r2SCAN + spin-orbit coupling run on Ca3WO6 (space group R-3), electrons finished: Seebeck coefficient α for a doping density of 1e+18/cm³ at 900 K = -775 μV/K, Seebeck coefficient α for a doping density of 1e+19/cm³ at 900 K = -576 μV/K, Seebeck coefficient α for a doping density of 1e+20/cm³ at 900 K = -378 μV/K, Seebeck coefficient α for a doping density of 1e+21/cm³ at 900 K = -180 μV/K
HSE06 + spin-orbit coupling run on tetragonal SrCaO2 (space group No. 141), electrons finished: Seebeck coefficient α for a doping density of 1e+18/cm³ at 900 K = -660 μV/K, Seebeck coefficient α for a doping density of 1e+19/cm³ at 900 K = -463 μV/K, Seebeck coefficient α for a doping density of 1e+20/cm³ at 900 K = -271 μV/K, Seebeck coefficient α for a doping density of 1e+21/cm³ at 900 K = -104 μV/K
r2SCAN + spin-orbit coupling run on monoclinic BaSn2O2(OH)2 (space group No. 11), holes finished: Seebeck coefficient α for a doping density of 1e+18/cm³ at 900 K = 715 μV/K, Seebeck coefficient α for a doping density of 1e+19/cm³ at 900 K = 517 μV/K, Seebeck coefficient α for a doping density of 1e+20/cm³ at 900 K = 319 μV/K, Seebeck coefficient α for a doping density of 1e+21/cm³ at 900 K = 126 μV/K
HSE06 + spin-orbit coupling run on hexagonal NaSrP (space group No. 189), holes finished: Seebeck coefficient α for a doping density of 1e+18/cm³ at 900 K = 701 μV/K, Seebeck coefficient α for a doping density of 1e+19/cm³ at 900 K = 504 μV/K, Seebeck coefficient α for a doping density of 1e+20/cm³ at 900 K = 318 μV/K, Seebeck coefficient α for a doping density of 1e+21/cm³ at 900 K = 184 μV/K
r2SCAN + spin-orbit coupling run on monoclinic potassium hexachlorostannate, electrons finished: Seebeck coefficient α for a doping density of 1e+18/cm³ at 900 K = -594 μV/K, Seebeck coefficient α for a doping density of 1e+19/cm³ at 900 K = -397 μV/K, Seebeck coefficient α for a doping density of 1e+20/cm³ at 900 K = -208 μV/K, Seebeck coefficient α for a doping density of 1e+21/cm³ at 900 K = -55 μV/K
r2SCAN + spin-orbit coupling run on AlB2-type TiB2 (space group P6/mmm), electrons (remark: The undoped crystal's own electrons and holes change the coefficient by 10 μV/K or more up to 10²¹ per cm³ at 300 K, up to 10²¹ at 600 K and up to 10²¹ at 900 K, and the second set's often at heavier doping and lower temperature too. Those values hang on the overlap, and on giving electrons and holes the same relaxation time. r2SCAN can close a real gap) finished: Seebeck coefficient α for a doping density of 1e+18/cm³ at 900 K = -46 μV/K, Seebeck coefficient α for a doping density of 1e+19/cm³ at 900 K = -46 μV/K, Seebeck coefficient α for a doping density of 1e+20/cm³ at 900 K = -46 μV/K, Seebeck coefficient α for a doping density of 1e+21/cm³ at 900 K = -46 μV/K
r2SCAN + spin-orbit coupling run on Mg8ZnN6 (space group P63/mcm), holes finished: Seebeck coefficient α for a doping density of 1e+18/cm³ at 900 K = 785 μV/K, Seebeck coefficient α for a doping density of 1e+19/cm³ at 900 K = 587 μV/K, Seebeck coefficient α for a doping density of 1e+20/cm³ at 900 K = 388 μV/K, Seebeck coefficient α for a doping density of 1e+21/cm³ at 900 K = 190 μV/K
r2SCAN + spin-orbit coupling run on monoclinic Ag2CdSiTe2Se2 (space group No. 5), electrons (remark: The undoped crystal's own electrons and holes change the coefficient by 10 μV/K or more up to 10¹⁸ per cm³ at 900 K, and the second set's often at heavier doping and lower temperature too. Those values hang on the gap, and on giving electrons and holes the same relaxation time. r2SCAN usually makes a gap too narrow. HSE06 gives these bands a gap of 1.18 eV) finished: Seebeck coefficient α for a doping density of 1e+18/cm³ at 900 K = -356 μV/K, Seebeck coefficient α for a doping density of 1e+19/cm³ at 900 K = -202 μV/K, Seebeck coefficient α for a doping density of 1e+20/cm³ at 900 K = -108 μV/K
r2SCAN + spin-orbit coupling run on Ti2Pt2InBi (space group I-42d), electrons (remark: The undoped crystal's own electrons and holes change the coefficient by 10 μV/K or more up to 10¹⁸ per cm³ at 600 K and up to 10²⁰ at 900 K, and the second set's often at heavier doping and lower temperature too. Those values, of which some even have their sign reversed, hang on the gap, and on giving electrons and holes the same relaxation time) finished: Seebeck coefficient α for a doping density of 1e+18/cm³ at 900 K = 159 μV/K, Seebeck coefficient α for a doping density of 1e+19/cm³ at 900 K = -131 μV/K, Seebeck coefficient α for a doping density of 1e+20/cm³ at 900 K = -416 μV/K, Seebeck coefficient α for a doping density of 1e+21/cm³ at 900 K = -235 μV/K
r2SCAN + spin-orbit coupling run on Ag2GeF6 (space group P21/c), electrons finished: Seebeck coefficient α for a doping density of 1e+18/cm³ at 900 K = -555 μV/K, Seebeck coefficient α for a doping density of 1e+19/cm³ at 900 K = -358 μV/K, Seebeck coefficient α for a doping density of 1e+20/cm³ at 900 K = -172 μV/K
r2SCAN + spin-orbit coupling run on monoclinic SrTeSe2 (space group No. 6), holes (remark: The undoped crystal's own electrons and holes change the coefficient by 10 μV/K or more up to 10¹⁸ per cm³ at 600 K and up to 10¹⁹ at 900 K, and the second set's often at heavier doping and lower temperature too. Those values, of which some even have their sign reversed, hang on the gap, and on giving electrons and holes the same relaxation time. r2SCAN usually makes a gap too narrow. HSE06 gives these bands a gap of 0.78 eV) finished: Seebeck coefficient α for a doping density of 1e+18/cm³ at 900 K = -102 μV/K, Seebeck coefficient α for a doping density of 1e+19/cm³ at 900 K = 267 μV/K, Seebeck coefficient α for a doping density of 1e+20/cm³ at 900 K = 253 μV/K, Seebeck coefficient α for a doping density of 1e+21/cm³ at 900 K = 106 μV/K
HSE06 + spin-orbit coupling run on orthorhombic Ti3O3N2 (space group No. 63), electrons finished: Seebeck coefficient α for a doping density of 1e+18/cm³ at 900 K = -725 μV/K, Seebeck coefficient α for a doping density of 1e+19/cm³ at 900 K = -527 μV/K, Seebeck coefficient α for a doping density of 1e+20/cm³ at 900 K = -331 μV/K, Seebeck coefficient α for a doping density of 1e+21/cm³ at 900 K = -148 μV/K
r2SCAN + spin-orbit coupling run on rhombohedral In2(CN2)3 (space group No. 167), electrons finished: Seebeck coefficient α for a doping density of 1e+18/cm³ at 900 K = -631 μV/K, Seebeck coefficient α for a doping density of 1e+19/cm³ at 900 K = -434 μV/K, Seebeck coefficient α for a doping density of 1e+20/cm³ at 900 K = -241 μV/K, Seebeck coefficient α for a doping density of 1e+21/cm³ at 900 K = -85 μV/K
r2SCAN + spin-orbit coupling run on ilmenite-type ZnSnO3 (space group R-3), holes finished: Seebeck coefficient α for a doping density of 1e+18/cm³ at 900 K = 900 μV/K, Seebeck coefficient α for a doping density of 1e+19/cm³ at 900 K = 701 μV/K, Seebeck coefficient α for a doping density of 1e+20/cm³ at 900 K = 503 μV/K, Seebeck coefficient α for a doping density of 1e+21/cm³ at 900 K = 305 μV/K
r2SCAN + spin-orbit coupling run on orthorhombic SrCaZnP2 (space group No. 36), electrons (remark: The undoped crystal's own electrons and holes change the coefficient by 10 μV/K or more up to 10¹⁸ per cm³ at 600 K and up to 10¹⁹ at 900 K, and the second set's often at heavier doping and lower temperature too. Those values hang on the gap, and on giving electrons and holes the same relaxation time. r2SCAN usually makes a gap too narrow. HSE06 gives these bands a gap of 0.99 eV) finished: Seebeck coefficient α for a doping density of 1e+18/cm³ at 900 K = -93 μV/K, Seebeck coefficient α for a doping density of 1e+19/cm³ at 900 K = -357 μV/K, Seebeck coefficient α for a doping density of 1e+20/cm³ at 900 K = -209 μV/K, Seebeck coefficient α for a doping density of 1e+21/cm³ at 900 K = -54 μV/K
r2SCAN + spin-orbit coupling run on monoclinic SnBS3 (space group No. 14), holes finished: Seebeck coefficient α for a doping density of 1e+18/cm³ at 900 K = 786 μV/K, Seebeck coefficient α for a doping density of 1e+19/cm³ at 900 K = 588 μV/K, Seebeck coefficient α for a doping density of 1e+20/cm³ at 900 K = 390 μV/K, Seebeck coefficient α for a doping density of 1e+21/cm³ at 900 K = 195 μV/K
r2SCAN + spin-orbit coupling run on monoclinic C3H4KN7O (space group No. 4), holes (remark: The holes are so heavy that they may hop rather than move in bands, which the calculation assumes) finished: Seebeck coefficient α for a doping density of 1e+18/cm³ at 900 K = 798 μV/K, Seebeck coefficient α for a doping density of 1e+19/cm³ at 900 K = 600 μV/K, Seebeck coefficient α for a doping density of 1e+20/cm³ at 900 K = 401 μV/K, Seebeck coefficient α for a doping density of 1e+21/cm³ at 900 K = 200 μV/K
r2SCAN + spin-orbit coupling run on tetragonal Sr3SiO5 (tristrontium silicate) (space group No. 130), electrons finished: Seebeck coefficient α for a doping density of 1e+18/cm³ at 900 K = -540 μV/K, Seebeck coefficient α for a doping density of 1e+19/cm³ at 900 K = -344 μV/K, Seebeck coefficient α for a doping density of 1e+20/cm³ at 900 K = -171 μV/K, Seebeck coefficient α for a doping density of 1e+21/cm³ at 900 K = -94 μV/K
HSE06 + spin-orbit coupling run on GaNbO4 (space group Pnc2), electrons finished: Seebeck coefficient α for a doping density of 1e+18/cm³ at 900 K = -872 μV/K, Seebeck coefficient α for a doping density of 1e+19/cm³ at 900 K = -674 μV/K, Seebeck coefficient α for a doping density of 1e+20/cm³ at 900 K = -476 μV/K, Seebeck coefficient α for a doping density of 1e+21/cm³ at 900 K = -277 μV/K
r2SCAN + spin-orbit coupling run on tetragonal ZrSiSe (zirconium silicon selenide) (space group No. 129), holes (remark: The undoped crystal's own electrons and holes change the coefficient by 10 μV/K or more up to 10²⁰ per cm³ at 300 K, up to 10²⁰ at 600 K and up to 10²¹ at 900 K, and the second set's often at heavier doping and lower temperature too. Those values hang on the overlap, and on giving electrons and holes the same relaxation time. r2SCAN can close a real gap. HSE06 gives these bands no gap) finished: Seebeck coefficient α for a doping density of 1e+18/cm³ at 900 K = 15 μV/K, Seebeck coefficient α for a doping density of 1e+19/cm³ at 900 K = 16 μV/K, Seebeck coefficient α for a doping density of 1e+20/cm³ at 900 K = 27 μV/K, Seebeck coefficient α for a doping density of 1e+21/cm³ at 900 K = 65 μV/K
r2SCAN + spin-orbit coupling run on monoclinic Hf2Se3S3 (space group No. 6), holes (remark: The undoped crystal's own electrons and holes change the coefficient by 10 μV/K or more up to 10¹⁸ per cm³ at 600 K and up to 10¹⁹ at 900 K, and the second set's often at heavier doping and lower temperature too. Those values hang on the gap, and on giving electrons and holes the same relaxation time. r2SCAN usually makes a gap too narrow. HSE06 gives these bands a gap of 1.21 eV) finished: Seebeck coefficient α for a doping density of 1e+18/cm³ at 900 K = 41 μV/K, Seebeck coefficient α for a doping density of 1e+19/cm³ at 900 K = 375 μV/K, Seebeck coefficient α for a doping density of 1e+20/cm³ at 900 K = 221 μV/K, Seebeck coefficient α for a doping density of 1e+21/cm³ at 900 K = 73 μV/K
HSE06 + spin-orbit coupling run on trigonal TeSe2 (space group No. 164), electrons finished: Seebeck coefficient α for a doping density of 1e+18/cm³ at 900 K = -10 μV/K, Seebeck coefficient α for a doping density of 1e+19/cm³ at 900 K = -80 μV/K, Seebeck coefficient α for a doping density of 1e+20/cm³ at 900 K = -127 μV/K
r2SCAN + spin-orbit coupling run on rhombohedral K3B6O10Cl (KBOC) (space group No. 160), holes (remark: The holes are so heavy that they may hop rather than move in bands, which the calculation assumes) finished: Seebeck coefficient α for a doping density of 1e+18/cm³ at 900 K = 891 μV/K, Seebeck coefficient α for a doping density of 1e+19/cm³ at 900 K = 692 μV/K, Seebeck coefficient α for a doping density of 1e+20/cm³ at 900 K = 494 μV/K, Seebeck coefficient α for a doping density of 1e+21/cm³ at 900 K = 296 μV/K
HSE06 + spin-orbit coupling run on monoclinic BaZrGe2O7 (space group No. 5), holes finished: Seebeck coefficient α for a doping density of 1e+18/cm³ at 900 K = 818 μV/K, Seebeck coefficient α for a doping density of 1e+19/cm³ at 900 K = 619 μV/K, Seebeck coefficient α for a doping density of 1e+20/cm³ at 900 K = 421 μV/K, Seebeck coefficient α for a doping density of 1e+21/cm³ at 900 K = 226 μV/K